First-principles data

boron phosphide [F-43m], Sn replacing B at the coherent twin interface with (111) twin plane, a rotation twin, charge +1
functional: r2SCAN (VASP)
closest tin–phosphorus contact at the position nearest the plane of the fault: 2.327 Å
Sn off-site displacement (site nearest the fault plane): 0.02 Å
QTAIM charge of Sn at a site remote from the fault: 0.9 e
shortest Sn–P bond length far from the fault: 2.325 Å
off-site shift Δr(Sn) at a site remote from the fault: 0.01 Å

an In dangling bond (backed by two As and one O) near the interface of Al2O3 on In-terminated InAs(001), 0.5 Å into the InAs from interface 2, the lower cation-terminated (001) face of InAs against Al2O3
functional: HSE06
remark: one site in one model; a charge may be bound only by the small cell
net magnetic moment (spin only) in charge state -1: 0.00 μB
shortest bond length of the In atom, to O, charge state -1: 2.263 Å
net atomic charge on the In atom from IAO population analysis, charge state -1: 0.35 e

In-Ga-Zn oxide (amorphous, 1:3:6 metal atomic ratio), O atom (bonded to 1 Ga and 3 Zn; 3.28 Å from the defect) at interstitial H (charge +1; as a hydroxyl; nearest metals Zn at 2.4 Å, Zn at 2.4 Å, Zn at 2.5 Å, In at 2.8 Å and Ga at 2.8 Å)
functional: r2SCAN
remark: such values missed their lab check; a learned potential made the glass; includes a lasting rearrangement of the glass
¹⁷O quadrupolar coupling constant C_Q: 2.80 MHz
asymmetry parameter η of the electric field gradient tensor: 0.58

additional zinc atom in the amorphous Ta3N5 matrix, Fermi level at mid-gap
functional: r2SCAN
remark: not checked against measurements; a learned potential made the glass
energetically favored charge state: 2 e